DFT results

Crystal  Space group  Theory  Remark  Alloy formation enthalpy from the P-6m2 parent compounds Ta4CdC2As and Ta4CdC2P [meV per atom]
Ta8Cd2C4AsP  Imm2  optPBE-vdW  doubtful: it includes the strain energy of another functional's geometry  3.942